Computed values

r²SCAN run on low-density non-crystalline InGaZnO4 (mass density 4.75 g/cm³), O atom (neighbours In at 2.09 Å (which has 5 O), In at 2.12 Å (5 O), In at 2.15 Å (4 O); 2.46 Å from the defect) at an O vacancy (charge 0; the missing O was bonded to 3 In; nearest metals In at 1.7 Å, In at 1.9 Å, In at 2.0 Å, Zn at 3.1 Å and Zn at 3.4 Å) (remark: not checked against measurements; a learned potential made the glass; with the core hole its sign may differ) finished: initial-state O 1s binding-energy shift (relative to its element's mean in the defect-free film) = -0.17 eV, initial-state O 1s binding-energy shift (relative to the same atom without the defect) = 0.42 eV